Computed values

According to vdW-DF, Rh substituting for Mg in MgO2 (Pa-3) (1 in 8) has a cell spin magnetic moment of 1 Bohr magnetons and a largest local magnetic moment (spin contribution) of 0.460 Bohr magnetons.
At the MS0 level, neutral hydrogen at an interstitial site (H_i) in CsRb2BiF6 (R3) (40 atoms/cell) (remark: doubtful) shows a cell spin magnetic moment of 0.000 Bohr magnetons and a largest local magnetic moment (spin contribution) of 0.000 Bohr magnetons.
At the GGA-PBEsol level, a neutral Cr vacancy (site 2 of 2) in RbCrI3 (P-1) (30-atom cell) shows a cell spin magnetic moment of 18 Bohr magnetons and a largest local magnetic moment (spin contribution) of 3.628 Bohr magnetons.
At the AM05 level, silicon incorporated on the niobium sublattice (Si_Nb) in fergusonite yttrium niobate (C2/c) (1 out of 4) shows a cell spin magnetic moment of 1 Bohr magnetons and a largest local magnetic moment (spin contribution) of 0.157 Bohr magnetons.
At the GGA-PBEsol level, a neutral nitrogen vacancy defect (Vac_N) (site 1 of 4) in Zn3GaAlN4 (Cc) (36 atoms/cell) shows a cell spin magnetic moment of 1 Bohr magnetons and a largest local magnetic moment (spin contribution) of 0.036 Bohr magnetons.
According to SOGGA, a neutral P-on-Ga antisite in GaAl3P2As2 (Amm2) (32-atom cell) has a cell spin magnetic moment of 0.011 Bohr magnetons and a largest local magnetic moment (spin contribution) of 0.001 Bohr magnetons.
According to BEEF-vdW, copper incorporated on the nickel sublattice (Cu_Ni) in nickel orthosilicate spinel (1 out of 8) has a cell spin magnetic moment of 14.98 Bohr magnetons and a largest local magnetic moment (spin contribution) of 1.587 Bohr magnetons.
At the GGA-PBEsol level, nickel incorporated on the zinc sublattice (Ni_Zn) in zinc tungstate (ZnWO4) (P2/c) (1 out of 4) shows a cell spin magnetic moment of 2 Bohr magnetons and a largest local magnetic moment (spin contribution) of 1.536 Bohr magnetons.
According to r²SCAN+D3(BJ), chlorine incorporated on the oxygen sublattice (Cl_O) in Cs3TeO4F (P-43m) (1 out of 16) has a cell spin magnetic moment of 1 Bohr magnetons and a largest local magnetic moment (spin contribution) of 0.236 Bohr magnetons.
According to r²SCAN+D3(BJ), nitrogen incorporated on the oxygen sublattice (N_O) in palladium(II) oxychloride (Pd2OCl2) (I41/amd) (12.5% N doping) (remark: doubtful: the moment doesn't fit the electron count, so bands are partly filled on this k-mesh) has a cell spin magnetic moment of 0.875 Bohr magnetons and a largest local magnetic moment (spin contribution) of 0.099 Bohr magnetons.
At the GGA-PBEsol level, Ta substituting for Mg in MgSiO3 post-perovskite (Cmcm) (1 in 12) shows a cell spin magnetic moment of 0.995 Bohr magnetons and a largest local magnetic moment (spin contribution) of 0.472 Bohr magnetons.
According to r²SCAN, platinum incorporated on the silver sublattice (Pt_Ag) in AgP3O8 (C2/m) (1 out of 4) has a cell spin magnetic moment of 1 Bohr magnetons.
According to r²SCAN, a neutral K vacancy (site 2 of 2) in K4Ag2SbBi (Amm2) (32-atom cell) (remark: doubtful: the moment doesn't fit the electron count, so bands are partly filled on this k-mesh) has a cell spin magnetic moment of 0.512 Bohr magnetons and a largest local magnetic moment (spin contribution) of 0.083 Bohr magnetons.
According to GGA-PBEsol, silicon incorporated on the vanadium sublattice (Si_V) in HfV2WO10 (P4) (1 out of 4) has a cell spin magnetic moment of 1 Bohr magnetons and a largest local magnetic moment (spin contribution) of 0.303 Bohr magnetons.
According to r²SCAN, a neutral yttrium vacancy defect (Vac_Y) in YScAl2N4 (P2/m) (32 atoms/cell) (remark: doubtful: the moment doesn't fit the electron count, so bands are partly filled on this k-mesh) has a cell spin magnetic moment of 2.536 Bohr magnetons and a largest local magnetic moment (spin contribution) of 0.264 Bohr magnetons.
According to BEEF-vdW, Sb substituting for Ge (4-fold site) in MgGe2O5 (C2/c) (1 in 8) has a cell spin magnetic moment of 0.925 Bohr magnetons and a largest local magnetic moment (spin contribution) of 0.169 Bohr magnetons.
At the HSE12s level, a neutral O interstitial in SrRhCoO6 (P312) (27-atom cell) shows a cell spin magnetic moment of 10 Bohr magnetons and a largest local magnetic moment (spin contribution) of 1.225 Bohr magnetons.
According to r²SCAN, N substituting for O (5-fold site) in CaPdO3 (Cmcm) (1 in 30) has a cell spin magnetic moment of 1 Bohr magnetons and a largest local magnetic moment (spin contribution) of 0.722 Bohr magnetons.
At the GGA-PBEsol level, antimony incorporated on the magnesium sublattice (Sb_Mg) in wurtzite-derived Mg2PN3 (25% Sb doping) (remark: doubtful: the moment doesn't fit the electron count, so bands are partly filled on this k-mesh) shows a cell spin magnetic moment of 0.711 Bohr magnetons and a largest local magnetic moment (spin contribution) of 0.122 Bohr magnetons.
At the HSEsol level, neutral antisite aluminum on the arsenic sublattice (Al_As) (site 3 of 5) in ordered In0.4Al0.6As (Cm) (30 atoms/cell) (remark: doubtful) shows a cell spin magnetic moment of 2 Bohr magnetons.
At the TM level, bismuth incorporated on the sulfur sublattice (Bi_S) (next to 2 Co, 1 Cr and 1 Mg) in MgCoCrS4 (Imma) (1 out of 16) (remark: doubtful) shows a cell spin magnetic moment of 7 Bohr magnetons and a largest local magnetic moment (spin contribution) of 3.035 Bohr magnetons.
At the GGA-PBEsol level, vanadium incorporated on the mercury sublattice (site 4 of 4) in Hg7STe6 (I-4m2) (1 out of 14) (remark: doubtful: the moment doesn't fit the electron count, so bands are partly filled on this k-mesh) shows a cell spin magnetic moment of 2.778 Bohr magnetons and a largest local magnetic moment (spin contribution) of 2.231 Bohr magnetons.
At the GGA-PBEsol level, neutral antisite vanadium on the strontium sublattice in SrAgVO4 (P21/m) (28 atoms/cell) (remark: doubtful: the moment doesn't fit the electron count, so bands are partly filled on this k-mesh) shows a cell spin magnetic moment of 1.5 Bohr magnetons and a largest local magnetic moment (spin contribution) of 1.118 Bohr magnetons.
According to r²SCAN+rVV10, Hf substituting for V in ZrVO4F (C2/m) (1 in 4) has a cell spin magnetic moment of 1 Bohr magnetons and a largest local magnetic moment (spin contribution) of 0.410 Bohr magnetons.